DFT results

Q: What does r²SCAN+rVV10 on rescaled PBEsol geometries give for the close-packed ledges of alternating A and B character on the (0001) surface plane of hexagonal cobalt in P6_3/mmc, No. 194 (average of the two alternating single-layer steps on the unreconstructed stepped (0 1 -1 10) surface with 10.6 Å wide terraces) (remark: such dipoles came out smaller than the few measured ones)?
A: The step-edge dipole p_step per unit cell along the step (positive if the work function drops) is 0.216 D.

Q: What does r²SCAN+rVV10 on rescaled PBEsol geometries give for the close-packed A-type step (square microfacet) on the Ti-terminated (111) surface of cubic titanium mononitride in Fm-3m, No. 225 (vicinal (113), terrace width = 4.3 Å, step height = 1 layer, unreconstructed, minimum-energy edge termination (PBEsol, midpoint μ), CN_min = 3 (N), N excess vs bulk + terraces = 1.3 atoms/period) (remark: such dipoles came out smaller than the few measured ones)?
A: The step-edge dipole p_step per unit cell along the step (positive if the work function drops) is 0.146 D.

Q: What does LDA on rescaled PBEsol geometries give for the A step (close-packed, with a square microfacet) on the (111) surface of Ni in Fm-3m (unreconstructed, one layer high, from the vicinal (557) surface with terraces 12.0 Å wide) (remark: such dipoles came out smaller than the few measured ones)?
A: The step-edge dipole p_step per unit cell along the step (positive if the work function drops) is 0.135 D.

Q: What does RPBE on rescaled PBEsol geometries give for the [001] step on the (110) surface of cubic iridium in Fm-3m, No. 225 (vicinal model: unreconstructed (650), single-height steps, terrace width = 14.9 Å) (remark: rough, as it depends on the slab's thickness; such dipoles came out smaller than the few measured ones)?
A: The step-edge dipole p_step per unit cell along the step (positive if the work function drops) is 0.016 D.

Q: What does RPBE on rescaled PBEsol geometries give for the open step edge parallel to [1-100] between (0001) terraces of hexagonal titanium in P6_3/mmc, No. 194 (average of the two alternating single-layer steps on the unreconstructed stepped (11-29) surface with 6.5 Å wide terraces) (remark: such dipoles came out smaller than the few measured ones)?
A: The step-edge dipole p_step per unit cell along the step (positive if the work function drops) is 0.712 D.